PBEsol on r²SCAN+rVV10 geometries predicts that Mg-substituted perovskite BaZrO3 (1 Mg on Ba sites per 8 formula units) (stress-free, space group Amm2, pseudocubic axes a ≤ b ≤ c) (remark: not checked against measurements) has an average Born effective charge of Ba along the a axis of 2.63 e, a mean Born charge of barium in the b direction of 2.75 e, an average Born effective charge of Ba along the c axis of 2.75 e, an average Born effective charge of Mg along the a axis of 2.39 e, a mean Born charge of magnesium in the b direction of 2.07 e and an average Born effective charge of Mg along the c axis of 2.07 e.
r²SCAN on HSE06 geometries predicts that the (Zn_Ga–Fe_Ga) defect complex in wurtzite gallium(III) nitride in P6_3mc (charge 0, spin 2, about C1 symmetry, nucleus: Ga with 4 N at 1.94 to 1.97 Å, 3.21 Å from the atom with the most spin) has a ⁶⁹Ga quadrupolar coupling constant C_Q of 8.70 MHz and a net spin within the atom's Voronoi cell of 0.012 electrons.
HSE06 ΔSCF on r²SCAN+rVV10 geometries predicts that a Cl atom (bonded to As of the surface) of reacted Cl2 (split into Cl (on As) and Cl (on Ga)) on pristine GaAs (110) facet (at a coverage of 0.74/nm²) (remark: not checked against measurements; other products may be lower) has a ΔBE(Cl 2p3/2) vs. Cl bonded to Cl in Cl2(g) of -4.23 eV.
r²SCAN+rVV10 on rescaled rev-vdW-DF2 geometries predicts that a layer of atomic F on the Si-terminated tetragonal WSi2(112) surface (9.7 F atoms/nm²) (remark: the same calculation in rev-vdW-DF2 missed its lab check on pure metals; metastable, as a structure with another adatom moved lies lower) has a per-F average adsorption energy relative to gaseous HF minus one-half gaseous H2, negative if exothermic of -1.41 eV.
rev-vdW-DF2//r²SCAN+rVV10 predicts that the reaction O-SiHCl2* + N2O → O-SiCl2(OH)* + N2 (oxidant's insertion; following O-H* + SiHCl3 → O-SiHCl2* + HCl; the grafted Si is bonded to one O of the surface) on SiO2(101) (α-cristobalite, 4.9 single silanols/nm²) (simulation box cross-sectional area: 1.63 nm2) (remark: not checked against measurements) has an E(pre-reaction complex) − E(surface) − E(gas-phase reactant) of -0.23 eV, a ΔE_rxn (separated reactants → separated products) of -3.52 eV, an energy of the separated products relative to the separated reactants for the best site identified of -3.90 eV, a reaction energy ΔE from non-interacting reactants to adsorbed products, desorption not included of -3.63 eV and an energy change on desorption of the product molecule (adsorbed → gas) of 0.11 eV.
ωB97M-V//ωB97X-D3(BJ) gives the gas-phase protolysis SiH3N(CH3)2 + PH3 → CH3N(CH3)SiH2PH2 + H2 an enthalpy of reaction at 298 K of -10.2 kJ mol⁻¹, a ΔG of reaction at 100 °C and 1 bar of 3.3 kJ mol⁻¹, a ΔG of reaction at 200 °C and 1 bar of 6.7 kJ mol⁻¹, a ΔG of reaction at 300 °C and 1 bar of 9.8 kJ mol⁻¹ and a ΔG of reaction at 400 °C and 1 bar of 12.6 kJ mol⁻¹.
optB88-vdW//rev-vdW-DF2 predicts that HCOO adsorbed on Mo(321) precovered with 1.2 C6H6 per nm² (1.67 nm² cell) (remark: the same calculation in rev-vdW-DF2 missed its lab check on clean surfaces) has a ΔE_form with H2O, CH4 and H2 gases as the energy reference of -0.67 eV.
HSE06 on r²SCAN geometries predicts that a Zn atom (bonded to 4 O and 1 H; to 4 O without the defect; 1.76 Å from the defect) at interstitial H (charge -1; as H on metal; nearest metals Zn at 1.7 Å, Zn at 1.8 Å, Zn at 1.9 Å, Zn at 2.4 Å and Ga at 3.1 Å) in amorphous In-Ga-Zn oxide (In:Ga:Zn = 1:3:6) (remark: such values missed their lab check; a learned potential made the glass; usually not the lowest form at this charge; includes a lasting rearrangement of the glass) has a ⁶⁷Zn C_Q of -9.8 MHz.